## amorphous In-Ga-O with In:Ga = 1:1, O atom (neighbours Ga at 1.95 Å (which has 5 O), In at 2.11 Å (6 O), In at 2.16 Å (6 O)), defect-free, melt-quenched sample 4, broadened by 1 eV, energy scale aligned to the experimental peak of ZnO
r2SCAN with a full core hole results
remark: such values missed their lab check; a learned potential made the glass
E<sub>onset</sub> (O K-edge, σ = 0.25 Mb): 531.61 eV
O K-edge XAS centroid (528–548 eV): 538.30 eV
X-ray absorption peak energy E<sub>p</sub> (O K edge, 1st of 3 peaks): 533.9 eV
E<sub>peak</sub> (O K-edge XAS, 2nd of 3 peaks): 538.3 eV
O K-edge XANES peak position (peak 3 of 3): 543.5 eV